amorphous InGaZnO4 generated with a cooling rate of 270 K/ps, O atom (bonded to 1 In, 1 Ga and 1 Zn; 3.28 Å from the defect) at an O vacancy holding two H (charge 0; as two H on metals; the missing O was bonded to 3 Zn; nearest metals Zn at 1.6 Å, Zn at 2.1 Å, Zn at 2.3 Å, Zn at 3.1 Å and In at 3.7 Å) by r2SCAN (remark: not checked against measurements; a learned potential made the glass; with the core hole its sign may differ) → initial-state contribution to the O 1s binding energy shift from the average over O atoms in the defect-free film 0.20 eV, initial-state O 1s core-level shift (CLS) from the same atom's binding energy in the pristine structure -0.06 eV